Simulation summary

Formula, Space group, Case, Theory, Remark, Result, expt.
tetragonal Mg2N4SiSn, "I-4, tetragonal", -, PET-OMAD-S (machine-learned potential), -, mean atomic volume 12 Å³/atom, -
Bi2Sb2SeTe5, P-1, "Pb substituting for Bi, 1 in 6", LDA, doubtful, substitution energy 0.0 eV, -
zinc blende GaP, -, "(110) surface, 9.7-Å-thick slab", PBE+D3, doubtful: it includes the strain energy of another functional's geometry, γ_surf 1.0 J m⁻², "surface energy 1.9 J/m² (zinc-blende, (110) face)"
MoP, P-6m2, "(11-20) surface, 4.9 Å film", LDA, -, work function 4.9 eV, -
tetragonal LaNi2P2 (lanthanum nickel phosphide), "I4/mmm, tetragonal", "(100) surface, 8.0-Å-thick slab", LDA, doubtful: it includes the strain energy of another functional's geometry, γ_surf 1.5 J m⁻², -
tetragonal WMoSi4 (tungsten molybdenum silicide), "I4_1/amd, tetragonal", "(001) surface, 3.9-Å-thick slab", PBEsol, -, mean nearest-neighbour distance 2.497 Å; slab thickness between the outermost nuclei 2.457 Å; smallest interatomic separation 2.457 Å, -
MnZnS2, P3m1, "Fe substituting for Mn, 1 in 9", PBEsol, not the ground state, substitution energy 0.7 eV, -
tetragonal AuIn4 intermetallic, "I4/mmm, tetragonal", "neutral vacant In site (12-fold site), simulation box of 25 atoms", optB88-vdW, -, density of states N(E) averaged over approximately E_F ± 0.4 eV 0.432 states/eV per atom, -
orthorhombic ZrO2 (zirconium oxide), "Pca2_1, orthorhombic", "(010) surface, 15.3-Å-thick slab", LDA, -, ionisation energy 7.1 eV, -
cubic Li2ZnGe (lithium zinc germanide), "F-43m, cubic", "(110) surface, 8.6-Å-thick slab", PBE+D3(BJ), -, calculated energy band gap 0.0 eV, -
triclinic GeN8SiSnZn4Zr, "P1, triclinic", -, r²SCAN, -, average nearest-neighbor distance around Zr (CN = 4) 2.072 Å, -
C49 Si2Zr, -, -, PBE, -, formation energy -0.7 eV per atom, formation enthalpy -0.559 eV/atom
orthorhombic CN2Ta2W, "Amm2, orthorhombic", "(010) surface, 9.2-Å-thick slab", PBE, -, mean nearest-neighbour distance 2.036 Å; slab thickness between the outermost nuclei 8.107 Å; smallest interatomic separation 1.979 Å, -
orthorhombic CrTaO4 (chromium tantalum oxide), "Cmmm, orthorhombic", -, PBE, -, mean atomic volume 11 Å³/atom, -
tetragonal CdZn3O4 (cadmium zinc oxide), "P-4m2, tetragonal", -, PBE, -, lattice parameter a 3.347 Å; c-axis lattice parameter 9.593 Å, -
rutile GeO2, P42/mnm, "F substituting for O, 1 in 16", r²SCAN, -, lattice parameter a 4.463 Å; c-axis lattice parameter 2.924 Å; mean dopant–neighbour distance over the 3 closest atoms 2.074 Å; relative variation of the volume per atom 3.853 %, -